Q: What does PBEsol, harmonic, on the crystal relaxed again in that give for K2CrO4 in Pnma?
A: The highest Γ phonon frequency (with NAC) is 977 cm-1.

Q: What does BLYP give for ZnCo2O4 in Fd-3m?
A: The highest Γ phonon frequency (with NAC) is 657 cm-1.